Task: estimate the DFT-PBEsol result for ZrV₃C₄ (zirconium vanadium carbide) (Pm-3m).
Answer: N(E) within ~0.2 eV of E_F 0.543 states/eV per atom, modulus of rigidity (Hill average) 195.5 GPa, E_Hill 477.4 GPa, C11 598.4 GPa, C12 128.8 GPa and C44 172.9 GPa

Q: What does HSE06+D3(BJ) give for WHfS₄ (tungsten hafnium sulfide) (P-6m2)?
A: The N(E) within ~0.2 eV of E_F is 0.153 states/eV per atom.

Q: What does rev-vdW-DF2 give for HfSnSe2Te2 (P-3m1)?
A: The N(E) within ~0.2 eV of E_F is 0.178 states/eV per atom, the modulus of rigidity (Hill average) is 17.82 GPa, the E_Hill is 44.93 GPa, the C11 is 85.92 GPa, the C12 is 24.43 GPa and the C13 is 14.69 GPa.

Task: estimate the optB86b-vdW result for intermetallic Pd₂AgCu₃ (P4/mmm).
Answer: N(E) within ~0.2 eV of E_F 0.245 states/eV per atom

Q: What does DFT (r2SCAN) give for AlNiP (aluminum nickel phosphide) (I4/mmm)?
A: The N(E) within ~0.2 eV of E_F is 0.388 states/eV per atom, the Drude plasma energy ħω_p averaged over directions is 5.167 eV, the ab-plane unscreened plasma frequency is 5.537 eV, the ħω_p,c is 4.331 eV, the (ρλ)_avg over directions is 11.59 10⁻¹⁶ Ω m² and the in-plane ρλ product is 10.68 10⁻¹⁶ Ω m².

Q: What does DFT-PBEsol give for intermetallic HfIrPtAu (Pmmm)?
A: The N(E) within ~0.2 eV of E_F is 0.110 states/eV per atom, the modulus of rigidity (Hill average) is 114.1 GPa, the E_Hill is 296.5 GPa, the ν_H is 0.300, the longitudinal sound velocity v_l (polycrystalline) is 4.495 km s⁻¹ and the transverse sound velocity v_t of the polycrystalline aggregate is 2.404 km s⁻¹.

Task: estimate the hybrid DFT (HSE06) result for Y₂Co₂RhSi (yttrium cobalt rhodium silicide) (C2/m).
Answer: N(E) within ~0.2 eV of E_F 0.502 states/eV per atom

Q: What does DFT (LDA) give for BaSbBi (Cmmm) (pressurized to 4.5 GPa) (remark: doubtful)?
A: The N(E) within ~0.2 eV of E_F is 0.352 states/eV per atom.

Q: What does hybrid DFT (HSE06) give for intermetallic Ag₂ScSn (P4/mmm)?
A: The N(E) within ~0.2 eV of E_F is 0.405 states/eV per atom and the Fermi velocity averaged over the Fermi surface is 6.569 10⁵ m/s.

Task: estimate the DFT-PBEsol result for La2NiSb (Amm2) (on the lattice of Sc2NiSb).
Answer: N(E) within ~0.2 eV of E_F 0.711 states/eV per atom and Fermi velocity averaged over the Fermi surface 3.671 10⁵ m/s

Task: estimate the mBEEF result for CrMn₂Si (chromium manganese silicide) (Fm-3m) (lattice fixed to that of WMn₂Si) (remark: doubtful).
Answer: N(E) within ~0.2 eV of E_F 1.152 states/eV per atom, Fermi velocity averaged over the Fermi surface 2.673 10⁵ m/s, spin polarisation near the Fermi level -49.70 % and largest atomic spin magnetic moment 2.854 Bohr magnetons

Task: estimate the hybrid DFT (HSE06) result for intermetallic MgGa₂ (Fd-3m).
Answer: N(E) within ~0.2 eV of E_F 0.331 states/eV per atom